{"compound": "monoclinic Sr₄MnPdO₆", "space_group": "#12", "method": "r²SCAN", "remark": "doubtful: the cell and its end members may not have kept one structure", "energy of mixing from Sr2MnO3 and Sr2PdO3 in the Immm structure [meV/atom]": -12.77}